Simulation summary

compound & symmetry & measured & method & result \\
\hline
Na$_3$BiZn$_2$O$_6$ & #12 & - & r²SCAN & ρ$_{calc}$ 6.04 g/cm3; E$_{hull}$ (compound itself excluded from the hull) 0 meV atom⁻¹; cohesive energy 3.67 eV/atom \\
Ba$_5$Y$_3$Se$_8$ & #166 & - & r²SCAN & ρ$_{calc}$ 5.34 g/cm3; E$_{hull}$ (compound itself excluded from the hull) 46 meV atom⁻¹; cohesive energy 4.87 eV/atom; electronic density of states at the Fermi level N(E$_F$) 0.36 per eV per atom \\
YCo$_2$GaC & #63 & - & GGA-PBEsol & ρ$_{calc}$ 7.18 g/cm3; E$_{hull}$ (compound itself excluded from the hull) -16 meV atom⁻¹; electronic density of states at the Fermi level N(E$_F$) 0.59 per eV per atom \\
Ta$_5$Mn$_3$ & #123 & - & r²SCAN & ρ$_{calc}$ 14.65 g/cm3; E$_{hull}$ (compound itself excluded from the hull) 13 meV atom⁻¹; cohesive energy 6.27 eV/atom; electronic density of states at the Fermi level N(E$_F$) 0.30 per eV per atom \\
Ba$_4$FeTaO$_8$ & #65 & - & r2SCAN+U & ρ$_{calc}$ 6.85 g/cm3; E$_{hull}$ (compound itself excluded from the hull) -36 meV atom⁻¹ \\
La4CS3 & P2/c & - & r2SCAN+rVV10 & ρ$_{calc}$ 5.65 g/cm3; E$_{hull}$ (compound itself excluded from the hull) 4 meV atom⁻¹; cohesive energy 6.15 eV/atom; electronic density of states at the Fermi level N(E$_F$) 0.38 per eV per atom \\
V$_5$Pt & #12 & - & r²SCAN & ρ$_{calc}$ 9.21 g/cm3; E$_{hull}$ (compound itself excluded from the hull) 49 meV atom⁻¹; electronic density of states at the Fermi level N(E$_F$) 0.65 per eV per atom \\
Sc3Co2Ge3 & Cmcm & - & r²SCAN & ρ$_{calc}$ 5.93 g/cm3; E$_{hull}$ (compound itself excluded from the hull) 12 meV atom⁻¹; cohesive energy 4.87 eV/atom; electronic density of states at the Fermi level N(E$_F$) 0.35 per eV per atom \\
VNiRh2 & R-3m & - & r²SCAN & ρ$_{calc}$ 10.26 g/cm3; E$_{hull}$ (compound itself excluded from the hull) 20 meV atom⁻¹; cohesive energy 5.39 eV/atom; electronic density of states at the Fermi level N(E$_F$) 0.64 per eV per atom \\
paraelectric hexagonal yttrium manganate & - & YMnO3 (hexagonal, P63cm): density = 5.14 g/cm³ (single crystal) & r²SCAN & ρ$_{calc}$ 5.13 g/cm3; cohesive energy 6.19 eV/atom \\
W$_2$B (tungsten hemiboride) & #140 & density = 17.13 g/cm³ (X-ray density) & r²SCAN & ρ$_{calc}$ 17.09 g/cm3; E$_{hull}$ (compound itself excluded from the hull) -13 meV atom⁻¹; cohesive energy 7.64 eV/atom; electronic density of states at the Fermi level N(E$_F$) 0.54 per eV per atom \\
LaAgZnAs$_2$ & #10 & - & r²SCAN & ρ$_{calc}$ 6.76 g/cm3; E$_{hull}$ (compound itself excluded from the hull) 1 meV atom⁻¹; cohesive energy 3.63 eV/atom \\